Within RPBE//r2SCAN+rVV10, the removal of one surface atom as RuF2(g) on Ru(0001)-(2×2)-O (0.25 ML, hcp sites) after adsorption of 15.9 F/nm² (lateral cell area of 1.01 nm²) (remark: not checked against measurements; a rebuilt layer, which a real surface needn't reach; an upper bound) is found to have a removal energy of the most easily removed site found, with surface species providing any ligands of 2.57 eV.

Within r2SCAN-D4//ωB97X-D3(BJ), the product complex of the gas-phase abstraction Ru(dmbd)(CO)3 + O → Ru(CH3C(CH2)C(CH2)CH2)(CO)3 + OH (triplet; dmbd: 2,3-dimethylbutadiene) (remark: not checked against measurements) is found to have a relative enthalpy ΔH at 298 K (isolated reactants taken as zero) of -199.6 kJ/mol.

the reaction TiCpCl3* + Si* → TiCpCl2* + SiCl* on Si/Ti-terminated Ti5Si3(0001) was studied in rev-vdW-DF2 (remark: the program warned about an electronic state), where its TS Ti···Cl distance (bond cleavage) equals 2.51 angstrom, its Cl–Si distance in the transition state, forming bond equals 2.54 angstrom, its imaginary frequency of the transition state (magnitude, rigid slab) equals 34 cm-1, its net Bader charge on the adsorbate in the activated complex equals -1.05 e and its ZPE correction to the forward barrier equals -0.05 eV.

Within B2GP-PLYP-D3(BJ)//ωB97X-D3(BJ), the gas-phase dissociative ionization e⁻ + MgCpPh → MgPh + Cp⁺ + 2 e⁻ (remark: not checked against measurements) is found to have a thermochemical reaction threshold ΔE(0 K) of 11.80 eV.

An ordered monolayer of the sulfonic acid C18H38O3S (R-SO3H → RSO3* + H*, R = octadecyl, H* on a surface anion) on bare tetragonal SrTiO3(001), TiO2-ended (3.3 molecules per nm², 1 per cell) was studied in rev-vdW-DF2 (remark: not checked against measurements), where its reaction energy per molecule relative to the uncoated surface and gas-phase molecules (negative = favorable) equals -4.17 eV and its energy change per unit area on reaction of the gas with the uncoated surface (negative if energy is released) equals -13.8 eV/nm².

Within PBEsol on HSE06 geometries, the complex formed by a substitutional Fe impurity at the Ga site and a substitutional N impurity at the O site in beta-gallium sesquioxide (charge +1, spin 5/2, on the Ga site with 6 O at a mean 2.00 Å and the O site with 3 Ga at a mean 1.87 Å, about Cs symmetry, nucleus: O with 3 Ga at 1.87 to 2.09 Å and 1 Fe at 2.01 Å, 2.01 Å from the atom with the most spin) is found to have an isotropic part of the ¹⁷O hyperfine tensor of -10.3 MHz, a ¹⁷O anisotropic hfi parameter (A∥ − a)/2 of -3.38 MHz, a ¹⁷O nuclear quadrupole coupling e²Qq/h of -2.55 MHz and a net spin within the atom's Voronoi cell of 0.128 electrons.

polar orthorhombic (Pca21) ZrO2 with Y on 9.38% of the cation sites and V on 9.38% of the cation sites (stress-free, one quasi-random Zr26Y3V3O64 cell, uniform polarization reversal with the polar and spacer layers swapping roles) was studied in HSE06 on r2SCAN+rVV10 geometries (remark: not checked against measurements; the polar phase is strongly distorted), where its ferroelectric switching energy barrier equals 22.6 meV per formula unit.

Within DD-RSH-CAM + a hydrogenic model with r2SCAN's band mass, interstitial Zn in alpha-SnO [P4/nmm] (remark: an unsure finite-size correction; a lower state may be missing; the host's gap may be too wide; this method missed its lab check) is found to have an ε(2+/+) − E$_{v}$ of 0.52 eV and an ε(+/0) − E$_{v}$ of 0.55 eV.

Within r2SCAN+rVV10, the etch step *ZnF2 + *O + HF(g) + HF(g) → *ZnF2-F + *O-H + HF(g), where F is shared with Zn and Zn (HF splitting its H-F bond over ZnF2 and O, with a second HF as the proton's relay) on fluorinated wurtzite ZnO(0001), with 5.6 bridging F per nm² (1.08 nm² cell) (remark: not checked against measurements; a barrierless path may exist; a higher saddle may lie on the way; other bonds change too; the polar slab has an unscreened field; the product isn't quite the equation's; the saddle covers only a later part of the step; the saddle covers only part of the step) is found to have a reverse activation energy relative to the adsorbed products of 0.24 eV.

Within PBEsol on r2SCAN+rVV10 geometries, an m-Hf$_{0.5}$Zr$_{0.5}$O$_{2}$ (001) slab in vacuum (P21/c, 6 cation layers) (Hf and Zr in alternate planes, 2×1 cell, bare, doped with 1 La for Hf and 1 F for O per 53 Å² cell, dopants in the middle layers) (remark: not checked against measurements) is found to have an energy of solution of La from hexagonal La$_{2}$O$_{3}$ and HF, releasing monoclinic HfO$_{2}$ and H$_{2}$O of -0.444 eV per La.

An O atom (bonded to 3 Ga at 1.88 to 1.90 Å) in amorphous Ga-Zn oxide (Ga:Zn = 5:1) (defect-free, quenched sample 3) was studied in HSE06 on r2SCAN geometries (remark: such values missed their lab check; a learned potential made the glass), where its ¹⁷O QCC (C_Q) equals 5.72 MHz.

An N atom (in H7N3Ta; bonded to 3 H and Ta) of the adsorbed product of the step N-H* + N-Ta(NH2)4* → (N)2Ta(NH2)3* + NH3 (earlier: TaCl5 binds at N-H and loses Cl as HCl, then NH3 replaces the grafted group's Cl with NH2, releasing HCl (four times)) on AlN(10-10), with one NH2 on each top Al and one H on each top N (coverage 1.08 per nm²) was studied in PBEsol ΔSCF on r2SCAN+rVV10 geometries (remark: not checked against measurements; one NH2 had gained or lost an atom beforehand, which the equation doesn't show; the product may have lower forms), where its N 1s XPS peak shift in binding energy, referenced to N with 3 bonded H neighbours in NH$_{3}$ vapour equals -0.23 eV.

One Kr atom in GeSe$_{2}$ in the amorphous state (bottleneck geometry for a single cell: centre to nearest atom of the empty glass 2.55 Å, shortest guest–glass separation Kr···Se 3.06 Å) was studied in PBE0-D3(BJ) on r2SCAN+rVV10 geometries (remark: not checked against measurements; a learned potential made the glass), where its activation energy for permeation, from the gas phase to the top of the easiest path through the glass equals 0.83 eV and its migration barrier from the lowest-energy site to the highest saddle point on the most favorable path through the glass equals 1.13 eV.

the transition state for conversion of AlF$_{2}$I and HI into AlFI$_{2}$ and HF by homogeneous vapor-phase protonolysis (singlet pathway) was studied in ωB97X-D3(BJ), where its length of the forming H–F bond equals 1.30 angstrom and its forming-bond H-F Mayer BO equals 0.28.

diffusion of the pair of substitutional Al and a vacancy on Ti sites along the Σ5 (001) twist grain boundary in rock-salt TiN was studied in PBEsol (remark: not checked against measurements), where its ΔE$_{m}$ ([310]) equals 2.04 eV, its ΔE$_{m}$ ([-130]) equals 2.04 eV, its excess migration barrier over bulk for the easiest direction equals -1.90 eV and its migration barrier in the easiest direction minus the bulk's, plus the segregation energy equals -3.12 eV.

gaseous SO2I2 (name: diiododioxosulfur) was studied in G0W0@ωB97X-D3(BJ)//ωB97X-D3(BJ), where its vertical ionization energy from occupied level 7 (counted from the HOMO, degenerate levels as one) equals 13.0 eV, its vertical ionization energy from occupied level 8 (counted from the HOMO, degenerate levels as one) equals 13.3 eV, its vertical ionization energy from occupied level 9 (counted from the HOMO, degenerate levels as one) equals 16.4 eV, its vertical ionization energy from occupied level 10 (counted from the HOMO, degenerate levels as one) equals 16.9 eV, its vertical ionization energy from occupied level 11 (counted from the HOMO, degenerate levels as one) equals 17.0 eV and its vertical ionization energy from occupied level 12 (counted from the HOMO, degenerate levels as one) equals 19.8 eV.

Within rev-vdW-DF2 with HSE06 band edges, a substitutional Si impurity at the Ga site in Ga$_{3}$AlP$_{4}$ [P-43m] (ordered compound, μ$_{i}$ set to the pure elements) (remark: not checked against measurements) is found to have a formation energy with the Fermi level at midgap of 0.73 eV and a favored charge state for the Fermi level at the gap center of 1 e.

Within HSE06-D3(BJ)//r2SCAN+rVV10, the reaction Ga(CH3)3(g) → Ga(CH3)2* + CH3* (dissociative adsorption; Ga(CH3)2 goes to the N atom and CH3 to the In atom) at two bonded surface atoms (bare In and bare N) on clean (11-20) surface of InN (1.40 nm² slab cell) (remark: r2SCAN+rVV10 missed its lab check on barriers; a barrierless path may exist) is found to have a surface reaction barrier from the adsorbed reactant, E$_{act}$ of 0.14 eV, an E$_{TS}$ relative to separated reactants of -1.93 eV and an activation energy of the reverse reaction of 0.43 eV.

initially bare α-Al2O3(1-102), after replacing 6.6 O per nm² by S (1.22 nm² cell) was studied in r2SCAN+rVV10 (remark: a rebuilt layer, which a real surface needn't reach), where its ΔE$_{vac}$ vs. the unmodified surface (referenced to the potential deep in the slab) equals 1.57 eV.

the formation of cyclo[CCHCHCHCH]* and H* from a chemisorbed Cp ligand on Pt(111) was studied in optB88-vdW//rev-vdW-DF2 (remark: the same calculation in rev-vdW-DF2 missed its lab check), where its activation energy from the adsorbed reactant equals 1.45 eV.

Within LAK on r2SCAN geometries, an O atom (bonded to 2 In and 2 Zn; 2.59 Å from the defect) at an O vacancy holding one H (charge +1; as H on metal; the missing O was bonded to 3 In and 1 Zn; nearest metals In at 2.0 Å, In at 2.3 Å, Zn at 2.6 Å, In at 2.7 Å and In at 3.6 Å) in amorphous In-Zn-O with In:Zn = 1:3 (remark: such values missed their lab check; a learned potential made the glass) is found to have a ¹⁷O QCC (C_Q) of -3.10 MHz.

Within r2SCAN+rVV10, the reaction Ga(CH3)3(g) + H* → Ga(CH3)2* + CH4(g) (exchange with a surface group; the two bonds swap partners) at a surface Ge atom next to Si on H-covered Si(001)-2×1 (2.36 nm² cell) (remark: not checked against measurements) is found to have an E(TS) − E(adsorbed reactants) of 0.84 eV, a TS energy relative to isolated reactants of 0.37 eV, a reverse activation energy relative to the adsorbed products of 1.70 eV and an effective barrier with desorption included (largest climb from any state to a later one along the reaction path) of 0.84 eV.

Within rev-vdW-DF2, an adlayer of PF3 on Al-terminated Ni2Al3(10-11) (1.21 nm² cell) (remark: at best metastable in rev-vdW-DF2; a lone adsorbate has a lower form) is found to have a WF at 0.8 per nm² of 3.98 eV and a q$_{Bader}$ per adsorbate (average, 0.8 nm⁻²) of -0.36 e.

Within r2SCAN-D4//ωB97X-D3(BJ), the reactant complex of the gas-phase ligand exchange Ni(acac)2 + SiCl4 → Ni(acac)Cl + SiCl3OC(CH3)(CHC(CH3)(O)) (triplet; acac: acetylacetonate) (remark: not checked against measurements; a ground state's spin is unsure) is found to have a relative enthalpy ΔH at 298 K (isolated reactants taken as zero) of -23.1 kJ/mol.